First-principles data

We ran r2SCAN+rVV10 on the etch step (*O)SiF3 + HF(g) + MeOH(g) → *OH + CH3OH(g) + SiF4(g) (HF breaking the last Si-O back bond, with MeOH as the proton's relay; once the site has reacted with 2 HF) on amorphous SiO2 with a surface OH density of 4.1 nm⁻² (reacting Si initially has nearest neighbors F at 1.56, 1.57 and 1.57 Å and O at 1.60 Å and loses its bond to the one at 1.60 Å, 1.45 nm² cell) (remark: one patch of a glass that a learned potential made; one site of one small amorphous model; the saddle covers only a later part of the step; the surface is metastable, as it has a lower form) and found that its zero-point correction to the activation barrier (from the start of the path) is -0.07 eV and its zero-point correction to the transition-state energy (relative to the separated reactants) is 0.12 eV.
When a C atom (bonded to 3 H and Al) of intact adsorbed AlHMe2 on hydroxylated monoclinic HfO2(-111), with 2.3 terminal OH and 2.3 bridging OH per nm² (coverage 0.76 per nm²) is calculated with r2SCAN ΔSCF on r2SCAN+rVV10 geometries (remark: its lab check passed, but had no case like this; a bond of the surface opens), the core-level C 1s binding energy (from the vacuum level of the adsorbate-free surface, calibrated to one measured line) is 287.74 eV.
We ran DFT (PBEsol) on the band of the O-H stretch of hydrogen-bonded OH bonded to two Al (one mode per cell) at the reacting site before the step Ru(dmbd)(CO)3 → Ru(dmbd)(CO)2* + CO (dmbd = 2,3-dimethylbutadiene) on hydroxylated α-Al2O3(0001), with 15.3 bridging OH per nm² (1.4 nm² cell) and found that its mean length of the stretching bonds is 0.989 Å.
We ran harmonic transition-state theory on rev-vdW-DF2 on the reaction Al(CH3)* → Al* + CH3* on Al/Rh-terminated RhAl(110) precovered with 15.8 Al per nm² (A = 1.01 nm²) (remark: this method missed its lab check on clean surfaces' barriers; the surface itself rearranges) and found that its log10 of the forward rate constant in s⁻¹ (200 °C) is 3.2, its log10 of the forward rate constant in s⁻¹ (300 °C) is 4.8, its log10 of the forward rate constant in s⁻¹ (400 °C) is 5.9 and its log10 of the backward rate constant in s⁻¹ (300 °C, per site at unit coverages) is 7.3.
We ran optB88-vdW//rev-vdW-DF2 on the Mo–(CH3)3CN bond scission step Mo((CH3)3CN)2(N(CH3)2)2* → Mo((CH3)3CN)(N(CH3)2)2* + (CH3)3CN* on an Mo(110) surface carrying 14.3 Al atoms nm⁻² (A = 1.75 nm²) (remark: the same calculation in rev-vdW-DF2 missed its lab check on clean surfaces' barriers; the saddle has no imaginary mode on a rigid slab) and found that its activation barrier from the adsorbed reactant is 0.55 eV, its energy of the transition state relative to the gas-phase reactant is -1.66 eV and its energy of the transition state less that on the clean surface, both relative to the gas is 2.58 eV.
When a Ru_In center in bixbyite In2O3 (space group Ia-3, no. 206) (In site of S6 symmetry, q = +2, 3 unpaired e⁻, no free-carrier scattering, n_d = 1×10²⁰ cm⁻³) is calculated with r2SCAN + T-matrix and Boltzmann transport (remark: this method missed its lab check on dopants that give free carriers; the defect's scattering is probably a little low; leaves out scattering by the defect's spin or reorientation; the change in the bonds probably reaches beyond the atoms calculated), the lattice thermal conductivity at 200 K is 20.5 W/(m K), the lattice thermal conductivity at 400 K is 9.12 W/(m K) and the lattice thermal conductivity at 600 K is 6.12 W/(m K).